1. MFM capacitor at V = 0 (film: Pca21 Hf$_{0.5}$Zr$_{0.5}$O$_{2}$ (001), both electrodes: W (110)), 8 cation planes thick, ordered alloy, bcc W strained to fit the film, abrupt single-domain model, polarization counted from cubic fluorite, with Ti in place of all the outermost cations at its top interface, polarized toward the top interface: LDA on r2SCAN+rVV10 geometries (remark: not checked against measurements) out-of-plane electric field in the film (negative when opposite to the polarization) 1.5 MV/cm